Computed values

formula; space group; system; functional; remark; result
zircon-type HfSiO4; -; substitutional Mn impurity at the Si site; DD-RSH-CAM; "less sure for a partly filled d or f shell; this method missed its lab check"; "transition level above valence band (+1/0) 1.79 eV; transition level below conduction band (+1/0) 7.10 eV; transition level above valence band (0/-1) 3.18 eV; transition level below conduction band (0/-1) 5.71 eV; transition level above valence band (-1/-2) 5.11 eV; transition level below conduction band (-1/-2) 3.78 eV"
rutile (TiO2); -; substitutional Tc impurity at the Ti site, total magnetic moment 1 μB for q = +2 and 2 μB for q = +1; r2SCAN; "depends on the cell's size; such barriers missed their lab check, and real ones can be far lower"; Marcus capture barrier (electron capture at charge +2) 0.11 eV
amorphous gallium zinc oxide with an atomic Ga:Zn ratio of 1:2; -; "O atom (neighbours Ga at 1.93 Å (which has 4 O), Zn at 1.95 Å (4 O), Zn at 2.00 Å (4 O), Zn at 2.11 Å (5 O); 1.43 Å from the defect) at an O vacancy (charge +2; the missing O was bonded to 1 Ga and 3 Zn; nearest metals Ga at 1.8 Å, Zn at 2.2 Å, Zn at 2.3 Å, Zn at 2.3 Å and Zn at 3.1 Å), 1 eV broadening applied, energy calibrant: measured ZnO peak"; r2SCAN with half a core hole; "not checked against measurements; a learned potential made the glass"; "peak cross-section of the O K-edge absorption (1st of 3 peaks) 1.26 Mb; peak cross-section of the O K-edge absorption (2nd of 3 peaks) 1.18 Mb; peak cross-section of the O K-edge absorption (3rd of 3 peaks) 0.58 Mb"
reaction Al(MeCp)Cl* → Al(MeCp)* + Cl* on Al-terminated D023-ZrAl3(110); -; -; rev-vdW-DF2; this method puts whole depositions too far uphill; reaction energy (each species adsorbed separately) -0.04 eV
reaction Hf(cyclo[CCHCHCHCH])(Cp)* → Hf(cyclo[CCHCHCHCH])* + (Cp)* on Hf/N-terminated HfN(100); -; -; harmonic transition-state theory on rev-vdW-DF2; "this method missed its lab check on barriers; DFT didn't follow the whole path"; "log10 of the forward rate constant in s⁻¹ (200 °C) -1.0; log10 of the forward rate constant in s⁻¹ (300 °C) 1.4; log10 of the forward rate constant in s⁻¹ (400 °C) 3.1"
dissociation of adsorbed PH into adsorbed H and P on Cu(111); -; -; optB88-vdW//rev-vdW-DF2; the same calculation in rev-vdW-DF2 missed its lab check; activation barrier from the adsorbed reactant 0.45 eV
ZrCl4 adsorbed on Ge(111), with one H on each top Ge atom; -; coverage 0.80 per nm², intact; r2SCAN+rVV10; not checked against measurements; adsorption energy (negative if bound) -0.43 eV
surface reaction PFO_ads → PO_ads + F_ads on single-crystal Rh(100); -; -; optB88-vdW//rev-vdW-DF2; not checked against measurements; reaction energy (each species adsorbed separately) 0.05 eV
La- and Nb-codoped o-HfO2 (Pca2₁), La at 6.25% and Nb at 6.25% of the cation sublattice; -; (001) epitaxial film, biaxial strain of -2%, alloy modelled by one Hf28La2Nb2O64 SQS, spatially uniform switching where the spacer layers turn polar and the polar layers turn into spacers; r2SCAN; not checked against measurements; "switching barrier 61.8 meV per formula unit; energy of the reversed state relative to the start, with the dopants left in place -3.0 meV per formula unit; spontaneous polarization (half the charge switched along c) 56.5 μC/cm²"
monoclinic HfO2; P21/c; Si on Hf's site next to Ta on Hf's site, charge 0, spin 1/2, about C1 symmetry, nucleus: O with 1 Si at 1.67 Å and 2 Hf at 2.11 to 2.17 Å, 1.67 Å from the atom with the most spin; r2SCAN on HSE06 geometries; -; "quadrupole coupling eQVzz/h of ¹⁷O -2.84 MHz; net spin on the atom (in its Voronoi cell) 0.053 electrons"
the reactant complex of the gas-phase protolysis PtCl2(CO)2 + CH3C(O)OH → Pt(CH3C(O)O)Cl(CO)2 + HCl; -; singlet; ωB97X-D3(BJ); -; "H-Cl distance (bond that the reaction forms) 2.25 Å; H-Cl Mayer bond order (bond that the reaction forms) 0.10"
missing O atom with 2 H atoms added, near the boundary of amorphous SiO2 on amorphous InGaZnO4; -; z = 5.6 Å into amorphous SiO2, with z = 0 at interface 2; r2SCAN; "one site in one model; the passivant doesn't stay bonded at the defect; includes a wider rearrangement of the stack; an unsure charge correction; its depth differs with its charge; not checked against measurements"; "binding energy (positive if bound) relative to 2 separate atoms of interstitial H 4.1 Å into the amorphous SiO2 (Fermi level at the VBM of amorphous InGaZnO4) 1.82 eV; binding energy (positive if bound) relative to 2 separate atoms of interstitial H 4.1 Å into the amorphous SiO2 (Fermi level at the CBM of amorphous InGaZnO4) 1.53 eV"
the reaction AlH(N(CH3)3)* → AlH* + N(CH3)3* on Al/Cu-terminated θ-CuAl2(101); -; -; harmonic transition-state theory on rev-vdW-DF2; this method missed its lab check on barriers; "log10 of the forward rate constant in s⁻¹ (200 °C) 5.8; log10 of the forward rate constant in s⁻¹ (300 °C) 7.2; log10 of the forward rate constant in s⁻¹ (400 °C) 8.2; log10 of the backward rate constant in s⁻¹ (300 °C, per site at unit coverages) 8.2"
ZnTe (space group F-43m) doped with 5.6×10²⁰ cm⁻³ As occupying 3.12% of the Te sublattice; -; ordered doping with neutral centers, lattice parameters constrained to undoped r2SCAN+rVV10 values, excluding spin-orbit coupling; r2SCAN; not checked against measurements; "Fermi level below the valence band edge (undoped host with as many holes in rigid bands) 0.160 eV; density of states at the Fermi level (undoped host with as many holes in rigid bands) 5.3e+21 per eV per cm³"
amorphous indium gallium oxide with an atomic In:Ga ratio of 1:1; -; O atom (neighbours Ga at 2.00 Å (which has 5 O), In at 2.09 Å (5 O), In at 2.13 Å (6 O)), quenched, defect-free, sample ID 7, 1 eV broadening applied, energy calibrant: measured ZnO peak; LAK with a full core hole on r2SCAN geometries; "such values missed their lab check; a learned potential made the glass"; "onset of the O K-edge absorption (where the cross-section reaches 0.25 Mb) 531.58 eV; centroid of the O K-edge absorption (over 528 to 548 eV) 538.41 eV; peak energy of the O K-edge absorption (1st of 2 peaks) 534.9 eV; peak energy of the O K-edge absorption (2nd of 2 peaks) 538.1 eV"
H2 adsorbed on silicon-terminated PtSi(011) (lattice axes b < a < c) with a precoverage of 11.4 F per nm²; -; periodic surface cell of 1.58 square nanometres; rev-vdW-DF2; "the surface itself rearranges; the layer rearranges into a lower form than its reference; an adsorbed state may be short-lived; the search may have missed a lower arrangement of the layer; may include a further rebuilding of the surface; the layer is metastable"; H-H bond length within the adsorbate 0.75 Å
amorphous In-Ga-Zn oxide (In:Ga:Zn = 5:1:6); -; "O atom (bonded to 2 In and 2 Zn; 2.96 Å from the defect) at an O vacancy (charge 0; the missing O was bonded to 1 In and 2 Zn; nearest metals In at 1.3 Å, Zn at 1.7 Å, Zn at 2.7 Å, Zn at 2.8 Å and Zn at 3.2 Å)"; r2SCAN; "such values missed their lab check; a learned potential made the glass; includes a lasting rearrangement of the glass; the sign means little, as η is near 1"; "quadrupole coupling C_Q of ¹⁷O 3.95 MHz; field-gradient asymmetry η 0.95"
first transition state in the aqueous cleavage of the Al-N bond of Al(OH)2(H2O)-NHAl(OH)2(H2O) (a cluster model of AlN) by oxalic acid; -; "3 further explicit waters, etchant at 1 mol/L, a path on which the metal first binds the new group; at this point: Al-O forms"; B3LYP-D4/C-PCM; -; "Al-N distance (bond to the leaving group) 1.910 Å; magnitude of the imaginary frequency 92 cm-1; Al-O distance (forming bond) 2.363 Å; angle between the forming bond and the bond to the leaving group 80 degrees"
Br/Si(100)-(2×1) (1 ML, one Br per dimer atom); -; "C atom (in CH3; bonded to 3 H, and to Si of the surface) of reacted InMe3 (split into C2H6BrIn (with Br from the slab, with no bond to the surface) and CH3 (on Si)), at a coverage of 0.85/nm²"; PBEsol ΔSCF on r2SCAN+rVV10 geometries; "its lab check passed, but had no case like this; other products may be lower"; core-level C 1s binding energy (from the vacuum level of the adsorbate-free surface, calibrated to one measured line) 288.52 eV
W-site Ti in amorphous W64B20N16; -; site average; r2SCAN; a learned potential made the glass; "Bader charge of Ti 1.41 e; Bader volume of Ti 9.0 Å³; magnetic moment of Ti 0 μB; distance from Ti to its nearest atom 2.05 Å"
interstitial F at the coincidence interface of tetragonal MoSi2(110) with TiN(001); -; one solute atom per 1.06 nm², with TiN strained 2.7% and -3.8% to fit a 6:12 surface-cell match at 1.7° rotation; r2SCAN; "not checked against measurements; an idealized interface, with no sites tried inside the TiN"; segregation energy from an interstitial site in bulk MoSi2 (negative if bound) (most stable site) -4.02 eV
H elimination from SiH3OC(CH3)(CHC(CH3)(O))* on Ni/Si-terminated NiSi(010), lattice axes ordered b < a < c, yielding SiH2OC(CH3)(CHC(CH3)(O))* + H*; -; -; optB88-vdW//rev-vdW-DF2; "the same calculation in rev-vdW-DF2 missed its lab check; the barrier may be too low, as DFT didn't follow the whole path"; energy of the transition state relative to the gas-phase reactant -2.77 eV
reaction Ti(N(CH3)2)2Cl2* → Ti(N(CH3)2)2Cl* + Cl* on Al-terminated γ-TiAl(110) precovered with 6.6 H per nm²; -; periodic surface cell of 1.37 square nanometres; harmonic transition-state theory on RPBE//rev-vdW-DF2; "counts from the reactant's rearranged layer; may be too fast, as any rise to the separated fragments isn't counted"; log10 of the reaction probability per collision from the gas (300 °C, if the layer doesn't block it) -7.0
ZrO2(-111) (monoclinic, hydroxylated, bridging OH at 4.5 nm⁻²); -; "Cl atom (bonded to Cl, and to Zr of the surface; accepting an H bond from O) of intact adsorbed Cl2, at a coverage of 0.75/nm²"; r2SCAN ΔSCF on r2SCAN+rVV10 geometries; "its lab check passed, but had no case like this; at best metastable, as a reacted form is lower; a bond of the surface opens; less sure, as electrons probably drifted into a level that the hole pulls down"; core-level Cl 2p3/2 binding energy (from the vacuum level of the adsorbate-free surface, calibrated to one measured line) 203.39 eV